Computed values

| Crystal | Symmetry | System | Functional | Energy relative to the unstrained structure [meV per atom] | ⟨σ_∥⟩ (tension positive) [GPa] |
|---|---|---|---|---|---|
| NbO2 (niobium dioxide) | C2/m | -1.2% equibiaxial strain in (100) | SevenNet-l3i5 (machine-learned potential) | 1.977 | -1.848 |